DFT results

r2SCAN meta-GGA gives the (11-20) surface of ordered In0.5Al0.5P in #160 (9.9 Å thin film) a mean nearest-neighbor separation of 2.411 angstrom, a film thickness (nucleus to nucleus) of 8.855 angstrom and a minimum interatomic distance of 2.301 angstrom. GGA-PBE gives the (11-20) surface of AuInSn in P3m1 (9.4 Å film) a mean nearest-neighbor separation of 2.813 angstrom, a film thickness (nucleus to nucleus) of 7.613 angstrom and a minimum interatomic distance of 2.793 angstrom. GGA-PBE gives the (11-20) surface of ordered Sc0.5Al0.5N in #166 (4.6 Å thin film) a mean nearest-neighbor separation of 2.025 angstrom, a film thickness (nucleus to nucleus) of 3.136 angstrom and a minimum interatomic distance of 1.938 angstrom. PBE+D3(BJ) gives a two-dimensional crystal of NbMoSe4 (niobium molybdenum selenide) in #51 (2L) a mean nearest-neighbor separation of 2.550 angstrom, an out-of-plane distance between the outermost atoms of 9.708 angstrom and an average interlayer spacing of 6.301 angstrom. GGA-PBE gives the (001) surface of Cr3Te4 in C2/m (6.1 Å film) a mean nearest-neighbor separation of 2.562 angstrom, a film thickness (nucleus to nucleus) of 4.595 angstrom and a minimum interatomic distance of 2.490 angstrom. GGA-PBEsol predicts that the (001) surface of Ge2O6Ti in #5 (11.6 Å thin film) has a mean nearest-neighbor separation of 1.760 angstrom, a film thickness (nucleus to nucleus) of 9.258 angstrom and a minimum interatomic distance of 1.740 angstrom. GGA-PBE predicts that the (001) surface of bcc In (5.7 Å thin film) has a mean nearest-neighbor separation of 3.283 angstrom, a film thickness (nucleus to nucleus) of 3.752 angstrom and a minimum interatomic distance of 3.283 angstrom. GGA-PBEsol gives the (010) surface of As2GeOSi in #9 (9.5 Å thin film) a mean nearest-neighbor separation of 1.988 angstrom, a film thickness (nucleus to nucleus) of 6.151 angstrom and a minimum interatomic distance of 1.651 angstrom.